crystal, space group, expt., method, calculated least direct gap [eV]
chalcopyrite CuGaSe2, -, "band gap = 1.7 eV (chalcopyrite, 298 K)", DFT-HSE06, 1.41
CsSb4O6I, P6/mmm, -, DFT-HSE06, 3.62
Hf2PON, P3m1, -, DFT-HSE06, 1.92
GeS2, P42/nmc, -, DFT-HSE06, 2.46
HfZrO4, P-4m2, -, DFT-r2SCAN, 4.93
AlF3, P6/mmm, AlF3 (R-3c): band gap = 11.0 eV (approximate value), DFT-HSE06, 10.95
CaZrO3, R-3, -, DFT-HSE06, 6.57
WSiO5, P4/n, -, r2SCAN+rVV10, 3.84